{"formula": "FePtCu", "sg": "Imm2", "xc": "r2SCAN", "enthalpy of formation [eV per atom]": -0.2}
{"formula": "orthorhombic ScMn2B6", "sg": "Immm, No. 71", "xc": "r2SCAN", "enthalpy of formation [eV per atom]": -0.5}
{"formula": "rhombohedral YNi2Al", "sg": "R-3m, No. 166", "xc": "r2SCAN", "enthalpy of formation [eV per atom]": -0.5}
{"formula": "tetragonal CrMoO4F", "sg": "P4/nmm, No. 129", "xc": "r²SCAN+U", "enthalpy of formation [eV per atom]": -2.2}
{"formula": "tetragonal LaPdPO", "sg": "P4/nmm, No. 129", "xc": "r2SCAN", "enthalpy of formation [eV per atom]": -2.1}
{"formula": "orthorhombic Sr4Cu3Si", "sg": "Pmm2, No. 25", "xc": "r2SCAN", "enthalpy of formation [eV per atom]": -0.2}
{"formula": "monoclinic Ni8P2S", "sg": "C2/m, No. 12", "xc": "r2SCAN", "enthalpy of formation [eV per atom]": -0.3}
{"formula": "cubic CaLaAgAl", "sg": "F-43m, No. 216", "xc": "r2SCAN", "enthalpy of formation [eV per atom]": -0.3}
{"formula": "hexagonal La2Co12P7", "sg": "P-6, No. 174", "xc": "r2SCAN", "enthalpy of formation [eV per atom]": -0.6}
{"formula": "rhombohedral Y4Ag3In", "sg": "R-3m, No. 166", "xc": "r2SCAN", "enthalpy of formation [eV per atom]": -0.4}
{"formula": "monoclinic K3Pm2TmSe6", "sg": "C2/m, No. 12", "xc": "r²SCAN+rVV10", "enthalpy of formation [eV per atom]": -2.0}
{"formula": "KFeP2O7", "sg": "P21/c", "xc": "r²SCAN+U", "enthalpy of formation [eV per atom]": -2.4}